Simulation summary

TaPt4Zn3 [No. 123] was studied in RPBE (remark: +2.27 eV on another face), where its ΔE_C* − ΔE_O* (RPBE) equals 3.36 eV.
ordered PtSb0.5P1.5 [No. 4] was studied in the study of doping limits (r2SCAN+rVV10, against HSE06's band edges), where its upper limit of the Fermi level under n-type doping, measured down from the CBM equals -1.00 eV.
Within r2SCAN+rVV10, RbAlCl4 [No. 62] is found to have a V/N of 29 Å³ per atom.
Hf2N2Te [No. 71] was studied in HSEsol, where its computed minimum direct band gap equals 1.53 eV, its computed band gap including spin-orbit coupling equals 1.28 eV, its mass density equals 9.09 g/cc and its formation energy with respect to competing phases equals 19 meV/atom.
K2Ba3Hf2O5ClF5 [P4/nmm] was studied in r2SCAN+rVV10, where its mass density equals 5.67 g/cc, its formation energy with respect to competing phases equals 31 meV/atom and its energy of cohesion equals 5.96 eV per atom.
Hydrogen at an interstitial site in HfTi2N3 [No. 139] was studied in r2SCAN meta-GGA, where its binding energy (BE) of one additional H atom equals -2.04 eV, its relaxation volume Ω_rel of an interstitial hydrogen atom equals 3.3 Å3 and its change in total magnetization of the cell upon insertion of one H atom equals 0.00 μB.
Within r2SCAN+rVV10, Ca2Sn2SeS3 [I4/mmm] is found to have a V/N of 24 Å³ per atom.
Within r2SCAN meta-GGA, W6Al2C5 [P63/mmc] is found to have a magnetic moment per atom of 0.0 μB per atom.
Within r2SCAN meta-GGA, YCu6Ga6 [No. 71] is found to have a shear modulus G of 72 GPa and a modulus of elasticity of 179 GPa.
Within r2SCAN+rVV10, the (011) surface of Cs2Cd3Te4 [Ibam] is found to have a specific surface energy of 0.3 J/m².
Within r2SCAN meta-GGA, Ta4Fe3(10-11) [No. 191] is found to have a specific surface energy of 3.0 J/m².
Zr2Ta3Hg2C4(0001) [No. 164] was studied in DFT (PBEsol), where its workfunction equals 4.5 eV.
CaF2-type cobalt disilicide was studied in OFR2, where its mass density equals 5.09 g/cc and its DOS at the Fermi level equals 0.33 per eV per atom. Experimentally, it has a density of 4.9 g/cm³ (cubic, 298 K).
half-Heusler MgAuSn(111) was studied in r2SCAN meta-GGA, where its specific surface energy equals 0.8 J/m².
AlB2-type lutetium diboride was studied in r2SCAN meta-GGA, where its enthalpy of formation equals -0.8 eV per atom.
Within r2SCAN meta-GGA, Li4Sr3CaGa3AlN8 [P-1] is found to have an enthalpy of formation of -0.8 eV per atom.
Within r2SCAN meta-GGA, Mg2Sn7Te10(0001) [No. 166] is found to have a specific surface energy of 0.1 J/m².
SbAsSe3 [P21/c] was studied in HSE06+D3, where its computed minimum direct band gap equals 1.60 eV, its computed band gap including spin-orbit coupling equals 1.31 eV, its mass density equals 5.76 g/cc and its formation energy with respect to competing phases equals 23 meV/atom.
Within HSE06 hybrid DFT, LiSbS2 [Pnma] is found to have an enthalpy of formation of -0.7 eV per atom.
Within r2SCAN+rVV10, W3TeS5 [No. 150] (elements: metals) is found to have a formation energy E_f of the most favorable swap defect between two different elements of 9.31 eV.
Within r2SCANh, In15GeIrSi7O40 [P1] is found to have an enthalpy of formation of -2.1 eV per atom.
Within r2SCAN+rVV10, Rb3NbTeS3 [Pnma] is found to have a magnetic moment per atom of 0.0 μB per atom.
Within r2SCAN+U, Co15Cr(TeO3)8F16 [P1] is found to have a mass density of 5.42 g/cc and a formation energy with respect to competing phases of 23 meV/atom.
Within r2SCAN meta-GGA, LiAlO2 [Pna21] is found to have an enthalpy of formation of -3.0 eV per atom. When LiAlO2 (γ, P41212) is measured, the formation enthalpy is -1188.7 kJ/mol (298.15 K, solution calorimetry).